Simulation summary

Crystal; Space group; System; Method; Result
Mg7YZn5; Cm, No. 8; neutral magnesium monovacancy (VMg) (next to 6 Mg, 2 Y and 4 Zn), 26-atom simulation cell; GGA-PBEsol; density of states within about 0.4 eV of the Fermi energy 0.401 states/eV per atom
In3Ga5N4As4; P3m1, No. 156; -; r²SCAN; formation energy 0.0 eV per atom
stannite Cu2CdSnS4; I-42m, No. 121; silicon-on-copper substitution (SiCu), substitution level 1/8; GGA-PBEsol; substitutional energy 1.8 eV
Sc7TiMo2Al6; C2, No. 5; -; HSE; formation energy -0.4 eV per atom